With rev-vdW-DF2, we obtain for Ir in place of one Si atom in the top plane of the Si-terminated C54-TiSi2(111) surface (axes a < b < c) (remark: the clean surface is partly reconstructed) a perpendicular height of iridium measured from the outermost atoms of the clean surface of -0.20 Å, an Ir offset from the lattice site of 0.27 Å, a d<sub>min</sub>(Ir–Si) of 2.27 Å, a d<sub>min</sub>(Ir–Ti) of 2.53 Å, a net charge on iridium (Bader partitioning) of -1.64 e and a maximum host-atom displacement Δr<sub>max</sub> of 0.34 Å.
With rev-vdW-DF2, we obtain for Ir in place of one Al atom in the top plane of the Al/Ni-terminated NiAl(110) surface a perpendicular height of iridium measured from the outermost atoms of the clean surface of -0.14 Å, an Ir offset from the lattice site of 0.14 Å, a d<sub>min</sub>(Ir–Ni) of 2.54 Å, a d<sub>min</sub>(Ir–Al) of 2.69 Å, a net charge on iridium (Bader partitioning) of -1.16 e and a maximum host-atom displacement Δr<sub>max</sub> of 0.19 Å.